Calculated properties

crystal, space group, case, functional, density of states N(E) averaged over approximately EF ± 0.2 eV [states/eV per atom]
La2Ni2Au, Cmmm, "(100) surface, 7.8 Å film", MGGAC, 0.778